La<sub>2</sub>CoCrO<sub>6</sub> (P2<sub>1</sub>/c, no. 14), temp. 300 K | r2SCAN+U | lattice thermal conductivity within one 100 nm grain (a) 3.8 W/(m K) | lattice thermal conductivity within one 100 nm grain (b) 3.9 W/(m K) | lattice thermal conductivity within one 100 nm grain (c) 3.4 W/(m K)
fluornatrocoulsellite (Na<sub>3</sub>CaMg<sub>3</sub>AlF<sub>14</sub>), temp. 300 K | r²SCAN | lattice thermal conductivity within one 100 nm grain (a) 1.9 W/(m K) | lattice thermal conductivity within one 100 nm grain (b) 1.9 W/(m K) | lattice thermal conductivity within one 100 nm grain (c) 2.0 W/(m K)
Ag<sub>2</sub>GeTeO<sub>6</sub> (P-31c, no. 163), temp. 300 K | r²SCAN | lattice thermal conductivity within one 100 nm grain (a) 2.6 W/(m K) | lattice thermal conductivity within one 100 nm grain (b) 2.6 W/(m K) | lattice thermal conductivity within one 100 nm grain (c) 0.86 W/(m K)
2H-AgCoO<sub>2</sub> (P6<sub>3</sub>/mmc, no. 194), temp. 300 K | r2SCAN+U | lattice thermal conductivity within one 100 nm grain (a) 53 W/(m K) | lattice thermal conductivity within one 100 nm grain (b) 53 W/(m K) | lattice thermal conductivity within one 100 nm grain (c) 20 W/(m K)
WTe<sub>2</sub> (P-6m2, no. 187), temp. 600 K | r2SCAN+rVV10 | lattice thermal conductivity within one 100 nm grain (a) 7.8 W/(m K) | lattice thermal conductivity within one 100 nm grain (b) 7.8 W/(m K) | lattice thermal conductivity within one 100 nm grain (c) 0.24 W/(m K)
SrCaAl<sub>4</sub>O<sub>8</sub> (Imm2, no. 44), temp. 600 K | r²SCAN | lattice thermal conductivity within one 100 nm grain (a) 2.1 W/(m K) | lattice thermal conductivity within one 100 nm grain (b) 2.1 W/(m K) | lattice thermal conductivity within one 100 nm grain (c) 2.0 W/(m K)
Ni<sub>2</sub>MnTi<sub>3</sub>(PO<sub>4</sub>)<sub>6</sub> (R3, no. 146), temp. 600 K | r2SCAN+U | lattice thermal conductivity within one 100 nm grain (a) 1.6 W/(m K) | lattice thermal conductivity within one 100 nm grain (b) 1.6 W/(m K) | lattice thermal conductivity within one 100 nm grain (c) 1.4 W/(m K)
NaScSi<sub>2</sub>O<sub>6</sub> pyroxene, temp. 300 K | r²SCAN | lattice thermal conductivity within one 100 nm grain (a) 3.0 W/(m K) | lattice thermal conductivity within one 100 nm grain (b) 2.8 W/(m K) | lattice thermal conductivity within one 100 nm grain (c) 5.7 W/(m K)
K<sub>3</sub>Eu(PO<sub>4</sub>)<sub>2</sub> (P2<sub>1</sub>/m, no. 11), temp. 300 K | r²SCAN | lattice thermal conductivity within one 100 nm grain (a) 0.83 W/(m K) | lattice thermal conductivity within one 100 nm grain (b) 1.2 W/(m K) | lattice thermal conductivity within one 100 nm grain (c) 1.1 W/(m K)
LiMn(SO<sub>4</sub>)(OH) (P2<sub>1</sub>/c, no. 14), temp. 300 K | r2SCAN+U | lattice thermal conductivity within one 100 nm grain (a) 1.6 W/(m K) | lattice thermal conductivity within one 100 nm grain (b) 2.6 W/(m K) | lattice thermal conductivity within one 100 nm grain (c) 2.3 W/(m K)
CdAlAsSe (R3m), at 600 K | r2SCAN+rVV10 | lattice thermal conductivity within one 100 nm grain (a) 3.8 W/(m K) | lattice thermal conductivity within one 100 nm grain (b) 3.8 W/(m K) | lattice thermal conductivity within one 100 nm grain (c) 2.1 W/(m K)
Eu<sub>3</sub>(BO<sub>3</sub>)<sub>2</sub> (C2/c, no. 15), temp. 300 K | r²SCAN | lattice thermal conductivity within one 100 nm grain (a) 2.0 W/(m K) | lattice thermal conductivity within one 100 nm grain (b) 2.1 W/(m K) | lattice thermal conductivity within one 100 nm grain (c) 1.9 W/(m K)
Sc<sub>3</sub>In<sub>3</sub>HfSe<sub>8</sub> (R-3m, no. 166), temp. 300 K | r2SCAN+rVV10 | lattice thermal conductivity within one 100 nm grain (a) 0.90 W/(m K) | lattice thermal conductivity within one 100 nm grain (b) 0.90 W/(m K) | lattice thermal conductivity within one 100 nm grain (c) 0.35 W/(m K)
Chevrel phase CeMo<sub>6</sub>S<sub>8</sub>, temp. 600 K | r²SCAN (remark: metallic, and in good metals electrons carry most of the heat; the lattice part leaves out scattering by electrons, so may be too high) | lattice thermal conductivity within one 100 nm grain (a) 1.2 W/(m K) | lattice thermal conductivity within one 100 nm grain (b) 1.2 W/(m K) | lattice thermal conductivity within one 100 nm grain (c) 1.6 W/(m K)
ZnGeTeO<sub>6</sub> (P312, no. 149), temp. 600 K | r²SCAN | lattice thermal conductivity within one 100 nm grain (a) 3.5 W/(m K) | lattice thermal conductivity within one 100 nm grain (b) 3.5 W/(m K) | lattice thermal conductivity within one 100 nm grain (c) 2.4 W/(m K)
FeP<sub>3</sub>O<sub>11</sub> (C2/c, no. 15), temp. 300 K | r2SCAN+U | lattice thermal conductivity within one 100 nm grain (a) 3.0 W/(m K) | lattice thermal conductivity within one 100 nm grain (b) 1.2 W/(m K) | lattice thermal conductivity within one 100 nm grain (c) 2.2 W/(m K)
PbGaO(BO<sub>3</sub>) (Pnma, no. 62), temp. 600 K | r²SCAN | lattice thermal conductivity within one 100 nm grain (a) 1.2 W/(m K) | lattice thermal conductivity within one 100 nm grain (b) 2.1 W/(m K) | lattice thermal conductivity within one 100 nm grain (c) 1.4 W/(m K)
Ba<sub>3</sub>Se<sub>2</sub>S (C2/c, no. 15), temp. 600 K | r2SCAN+rVV10 | lattice thermal conductivity within one 100 nm grain (a) 1.8 W/(m K) | lattice thermal conductivity within one 100 nm grain (b) 1.7 W/(m K) | lattice thermal conductivity within one 100 nm grain (c) 1.8 W/(m K)
Zr<sub>2</sub>O(AsO<sub>4</sub>)<sub>2</sub> (Cmce, no. 64), temp. 600 K | r²SCAN | lattice thermal conductivity within one 100 nm grain (a) 1.7 W/(m K) | lattice thermal conductivity within one 100 nm grain (b) 2.0 W/(m K) | lattice thermal conductivity within one 100 nm grain (c) 1.8 W/(m K)
MgNiGe<sub>2</sub>O<sub>6</sub> (C2/c, no. 15), temp. 600 K | r2SCAN+U | lattice thermal conductivity within one 100 nm grain (a) 2.9 W/(m K) | lattice thermal conductivity within one 100 nm grain (b) 2.4 W/(m K) | lattice thermal conductivity within one 100 nm grain (c) 3.9 W/(m K)
Cu<sub>2</sub>HgGeSe<sub>3</sub>S (Cm, no. 8), temp. 300 K | r²SCAN | lattice thermal conductivity within one 100 nm grain (a) 1.0 W/(m K) | lattice thermal conductivity within one 100 nm grain (b) 1.0 W/(m K) | lattice thermal conductivity within one 100 nm grain (c) 0.89 W/(m K)
MgMnGa<sub>2</sub>O<sub>6</sub> (R3, no. 146), temp. 600 K | r2SCAN+U | lattice thermal conductivity within one 100 nm grain (a) 4.1 W/(m K) | lattice thermal conductivity within one 100 nm grain (b) 4.1 W/(m K) | lattice thermal conductivity within one 100 nm grain (c) 4.0 W/(m K)
La<sub>4</sub>MnSi<sub>3</sub>O<sub>13</sub> (P6<sub>3</sub>, no. 173), temp. 300 K | r2SCAN+U | lattice thermal conductivity within one 100 nm grain (a) 1.5 W/(m K) | lattice thermal conductivity within one 100 nm grain (b) 1.5 W/(m K) | lattice thermal conductivity within one 100 nm grain (c) 1.7 W/(m K)
Y2MoO5 (Pnma), at 600 K | r2SCAN+U | lattice thermal conductivity within one 100 nm grain (a) 2.9 W/(m K) | lattice thermal conductivity within one 100 nm grain (b) 4.3 W/(m K) | lattice thermal conductivity within one 100 nm grain (c) 3.1 W/(m K)